{"compound": "gas-phase reaction CH2Cl2 → CHCl2 + H", "method": "a collision-limit estimate on ωB97M-V//PBE0-D3(BJ)", "remark": "not checked against measurements", "log10 of the upper-bound first-order rate constant (s⁻¹) in the high-pressure limit at 200 °C": -27.2, "log10 of the upper-bound first-order rate constant (s⁻¹) in the high-pressure limit at 300 °C": -19.4, "log10 of the upper-bound first-order rate constant (s⁻¹) in the high-pressure limit at 400 °C": -14.0}
{"compound": "the gas-phase reaction AlMe2(OSiH3) → AlMe(OSiH3) + Me", "method": "a collision-limit estimate on r2SCAN-D4//PBE0-D3(BJ)", "remark": "not checked against measurements", "log10 of the upper-bound first-order rate constant (s⁻¹) in the high-pressure limit at 200 °C": -18.4, "log10 of the upper-bound first-order rate constant (s⁻¹) in the high-pressure limit at 300 °C": -12.3, "log10 of the upper-bound first-order rate constant (s⁻¹) in the high-pressure limit at 400 °C": -7.9}
{"compound": "gas-phase reaction BMe2(OiPr) → BMe(OiPr) + Me", "method": "a collision-limit estimate on ωB97M(2)//PBE0-D3(BJ)", "remark": "not checked against measurements", "log10 of the upper-bound first-order rate constant (s⁻¹) in the high-pressure limit at 200 °C": -28.9, "log10 of the upper-bound first-order rate constant (s⁻¹) in the high-pressure limit at 300 °C": -20.6, "log10 of the upper-bound first-order rate constant (s⁻¹) in the high-pressure limit at 400 °C": -14.8}
{"compound": "gas-phase reaction LaCp3(NCMe) → LaCp3 + MeCN", "system": "NCMe: acetonitrile", "method": "a collision-limit estimate on ωB97M(2)//PBE0-D3(BJ)", "remark": "not checked against measurements", "log10 of the upper-bound first-order rate constant (s⁻¹) in the high-pressure limit at 200 °C": 9.3, "log10 of the upper-bound first-order rate constant (s⁻¹) in the high-pressure limit at 300 °C": 10.7, "log10 of the upper-bound first-order rate constant (s⁻¹) in the high-pressure limit at 400 °C": 11.6}
{"compound": "gas-phase reaction [YBr3]2 → 2 YBr3", "method": "a collision-limit estimate on CCSD(T)//PBE0-D3(BJ)", "remark": "not checked against measurements", "log10 of the upper-bound first-order rate constant (s⁻¹) in the high-pressure limit at 200 °C": -4.7, "log10 of the upper-bound first-order rate constant (s⁻¹) in the high-pressure limit at 300 °C": -0.6, "log10 of the upper-bound first-order rate constant (s⁻¹) in the high-pressure limit at 400 °C": 2.3}
{"compound": "gas-phase reaction Rh(MeCp)(C4H6) → Rh(MeCp) + butadiene", "system": "C4H6: butadiene", "method": "a collision-limit estimate on ωB97M-V//PBE0-D3(BJ)", "remark": "not checked against measurements; unsure, as CCSD(T) disagrees", "log10 of the upper-bound first-order rate constant (s⁻¹) in the high-pressure limit at 200 °C": -13.3, "log10 of the upper-bound first-order rate constant (s⁻¹) in the high-pressure limit at 300 °C": -7.3, "log10 of the upper-bound first-order rate constant (s⁻¹) in the high-pressure limit at 400 °C": -3.2}
{"compound": "gas-phase reaction [ZnCl(OAc)]2 → 2 ZnCl(OAc)", "method": "a collision-limit estimate on ωB97M(2)//PBE0-D3(BJ)", "remark": "not checked against measurements", "log10 of the upper-bound first-order rate constant (s⁻¹) in the high-pressure limit at 200 °C": 6.6, "log10 of the upper-bound first-order rate constant (s⁻¹) in the high-pressure limit at 300 °C": 8.8, "log10 of the upper-bound first-order rate constant (s⁻¹) in the high-pressure limit at 400 °C": 10.4}
{"compound": "gas-phase reaction SiMeF3 → SiF3 + Me", "method": "a collision-limit estimate on ωB97M(2)//PBE0-D3(BJ)", "remark": "not checked against measurements", "log10 of the upper-bound first-order rate constant (s⁻¹) in the high-pressure limit at 200 °C": -29.0, "log10 of the upper-bound first-order rate constant (s⁻¹) in the high-pressure limit at 300 °C": -20.7, "log10 of the upper-bound first-order rate constant (s⁻¹) in the high-pressure limit at 400 °C": -14.9}
{"compound": "the gas-phase reaction Se(iPr)2 → Se(iPr) + iPr", "method": "a collision-limit estimate on CCSD(T)//PBE0-D3(BJ)", "remark": "not checked against measurements", "log10 of the upper-bound first-order rate constant (s⁻¹) in the high-pressure limit at 200 °C": -9.1, "log10 of the upper-bound first-order rate constant (s⁻¹) in the high-pressure limit at 300 °C": -3.9, "log10 of the upper-bound first-order rate constant (s⁻¹) in the high-pressure limit at 400 °C": -0.3}
{"compound": "gas-phase reaction Si(NMe2)(OMe)3 → Si(NMe2)(OMe)2 + OMe", "method": "a collision-limit estimate on ωB97M(2)//PBE0-D3(BJ)", "remark": "not checked against measurements", "log10 of the upper-bound first-order rate constant (s⁻¹) in the high-pressure limit at 200 °C": -37.2, "log10 of the upper-bound first-order rate constant (s⁻¹) in the high-pressure limit at 300 °C": -27.3, "log10 of the upper-bound first-order rate constant (s⁻¹) in the high-pressure limit at 400 °C": -20.4}
{"compound": "the gas-phase reaction Sb(SMe)3 → Sb(SMe)2 + SMe", "method": "a collision-limit estimate on PBE0-D3(BJ)", "remark": "not checked against measurements", "log10 of the upper-bound first-order rate constant (s⁻¹) in the high-pressure limit at 200 °C": -7.6, "log10 of the upper-bound first-order rate constant (s⁻¹) in the high-pressure limit at 300 °C": -3.0, "log10 of the upper-bound first-order rate constant (s⁻¹) in the high-pressure limit at 400 °C": 0.2}
{"compound": "gas-phase reaction TaCl → Ta + Cl", "method": "a collision-limit estimate on PBE0-D3(BJ)", "remark": "not checked against measurements; spin-orbit coupling is treated only roughly; a ground state's spin is unsure", "log10 of the upper-bound first-order rate constant (s⁻¹) in the high-pressure limit at 200 °C": -30.8, "log10 of the upper-bound first-order rate constant (s⁻¹) in the high-pressure limit at 300 °C": -22.9, "log10 of the upper-bound first-order rate constant (s⁻¹) in the high-pressure limit at 400 °C": -17.3}
{"compound": "the gas-phase reaction BI2 → BI + I", "method": "a collision-limit estimate on ωB97M-V//PBE0-D3(BJ)", "remark": "not checked against measurements", "log10 of the upper-bound first-order rate constant (s⁻¹) in the high-pressure limit at 200 °C": -5.7, "log10 of the upper-bound first-order rate constant (s⁻¹) in the high-pressure limit at 300 °C": -2.1, "log10 of the upper-bound first-order rate constant (s⁻¹) in the high-pressure limit at 400 °C": 0.4}
{"compound": "the gas-phase reaction Sb(NHtBu)3 → Sb(NHtBu)2 + NHtBu", "method": "a collision-limit estimate on PBE0-D3(BJ)", "remark": "not checked against measurements", "log10 of the upper-bound first-order rate constant (s⁻¹) in the high-pressure limit at 200 °C": -6.5, "log10 of the upper-bound first-order rate constant (s⁻¹) in the high-pressure limit at 300 °C": -1.7, "log10 of the upper-bound first-order rate constant (s⁻¹) in the high-pressure limit at 400 °C": 1.7}
{"compound": "the gas-phase reaction SiH3(StBu) → SiH3 + StBu", "method": "a collision-limit estimate on ωB97M-V//PBE0-D3(BJ)", "remark": "not checked against measurements", "log10 of the upper-bound first-order rate constant (s⁻¹) in the high-pressure limit at 200 °C": -21.1, "log10 of the upper-bound first-order rate constant (s⁻¹) in the high-pressure limit at 300 °C": -14.3, "log10 of the upper-bound first-order rate constant (s⁻¹) in the high-pressure limit at 400 °C": -9.4}
{"compound": "the gas-phase reaction SiF3(NEt2) → SiF3 + NEt2", "method": "a collision-limit estimate on r2SCAN-D4//PBE0-D3(BJ)", "remark": "not checked against measurements", "log10 of the upper-bound first-order rate constant (s⁻¹) in the high-pressure limit at 200 °C": -25.1, "log10 of the upper-bound first-order rate constant (s⁻¹) in the high-pressure limit at 300 °C": -17.3, "log10 of the upper-bound first-order rate constant (s⁻¹) in the high-pressure limit at 400 °C": -11.9}
{"compound": "gas-phase reaction Rh(EtCp)(CO)2 → Rh(CO)2 + EtCp", "method": "a collision-limit estimate on PBE0-D3(BJ)", "remark": "not checked against measurements", "log10 of the upper-bound first-order rate constant (s⁻¹) in the high-pressure limit at 200 °C": -18.8, "log10 of the upper-bound first-order rate constant (s⁻¹) in the high-pressure limit at 300 °C": -11.9, "log10 of the upper-bound first-order rate constant (s⁻¹) in the high-pressure limit at 400 °C": -7.0}
{"compound": "gas-phase reaction Zr(NMe2)3(NEtMe) → Zr(NMe2)2(NEtMe) + NMe2", "method": "a collision-limit estimate on CCSD(T)//PBE0-D3(BJ)", "remark": "not checked against measurements", "log10 of the upper-bound first-order rate constant (s⁻¹) in the high-pressure limit at 200 °C": -21.1, "log10 of the upper-bound first-order rate constant (s⁻¹) in the high-pressure limit at 300 °C": -13.9, "log10 of the upper-bound first-order rate constant (s⁻¹) in the high-pressure limit at 400 °C": -8.9}
{"compound": "gas-phase reaction Zr(NH2)2(NMe2)2 → Zr(NH2)(NMe2)2 + NH2", "method": "a collision-limit estimate on r2SCAN-D4//PBE0-D3(BJ)", "remark": "not checked against measurements", "log10 of the upper-bound first-order rate constant (s⁻¹) in the high-pressure limit at 200 °C": -25.4, "log10 of the upper-bound first-order rate constant (s⁻¹) in the high-pressure limit at 300 °C": -17.9, "log10 of the upper-bound first-order rate constant (s⁻¹) in the high-pressure limit at 400 °C": -12.7}
{"compound": "the gas-phase reaction SiMeCl3 → SiCl3 + Me", "method": "a collision-limit estimate on ωB97M(2)//PBE0-D3(BJ)", "remark": "not checked against measurements", "log10 of the upper-bound first-order rate constant (s⁻¹) in the high-pressure limit at 200 °C": -25.6, "log10 of the upper-bound first-order rate constant (s⁻¹) in the high-pressure limit at 300 °C": -17.9, "log10 of the upper-bound first-order rate constant (s⁻¹) in the high-pressure limit at 400 °C": -12.5}
{"compound": "gas-phase reaction VO(NH2)3 → VO(NH2)2 + NH2", "method": "a collision-limit estimate on ωB97M(2)//PBE0-D3(BJ)", "remark": "not checked against measurements", "log10 of the upper-bound first-order rate constant (s⁻¹) in the high-pressure limit at 200 °C": -17.2, "log10 of the upper-bound first-order rate constant (s⁻¹) in the high-pressure limit at 300 °C": -11.1, "log10 of the upper-bound first-order rate constant (s⁻¹) in the high-pressure limit at 400 °C": -6.8}
{"compound": "gas-phase reaction [ZnH(vinyl)]2 → 2 ZnH(vinyl)", "method": "a collision-limit estimate on r2SCAN-D4//PBE0-D3(BJ)", "remark": "not checked against measurements", "log10 of the upper-bound first-order rate constant (s⁻¹) in the high-pressure limit at 200 °C": 12.4}
{"compound": "the gas-phase reaction WO → W + O", "method": "a collision-limit estimate on ωB97M-V//PBE0-D3(BJ)", "remark": "not checked against measurements; spin-orbit coupling is treated only roughly; a ground state's spin is unsure", "log10 of the upper-bound first-order rate constant (s⁻¹) in the high-pressure limit at 200 °C": -60.2, "log10 of the upper-bound first-order rate constant (s⁻¹) in the high-pressure limit at 300 °C": -46.8, "log10 of the upper-bound first-order rate constant (s⁻¹) in the high-pressure limit at 400 °C": -37.5}
{"compound": "gas-phase reaction Rh(allyl)(CO)2 → Rh(CO)2 + allyl", "method": "a collision-limit estimate on PBE0-D3(BJ)", "remark": "not checked against measurements", "log10 of the upper-bound first-order rate constant (s⁻¹) in the high-pressure limit at 200 °C": -14.3, "log10 of the upper-bound first-order rate constant (s⁻¹) in the high-pressure limit at 300 °C": -8.3, "log10 of the upper-bound first-order rate constant (s⁻¹) in the high-pressure limit at 400 °C": -4.1}